Compound; Space group; Theory; Result
intermetallic Na2AgCd5; No. 139; anisotropic Eliashberg theory in PBEsol; superconducting temperature by anisotropic Eliashberg theory 0.5 K
intermetallic Ca2Pd2In; No. 15; r2SCAN meta-GGA; calculated band gap 0.00 eV